- HfZrSi2O8 (I-4), N substituting for O (site 1 of 2), 1 in 16: PBE (remark: doubtful) maximum site-projected spin moment 0.492 μ_B
- CuZnO2, (110) film, ~8 Å thick ({110} of the parent tetragonal lattice), outermost Cu replaced by Ge: optB88-vdW (remark: doubtful: the run may have ended in a false, metastable or unconverged electronic or spin state) maximum site-projected spin moment 0.002 μ_B